First-principles data

compound & system & functional & remark & strongest-binding-site segregation energy, relative to the most stable site in bulk Rh (negative if bound) [eV] \\
\hline
Co at the Σ7(321)[-111] symmetric tilt GB in fcc Rh & boundary loaded with 1.23 solute atoms per nm² & RPBE & the same calculation in r2SCAN missed its lab check & -0.23 \\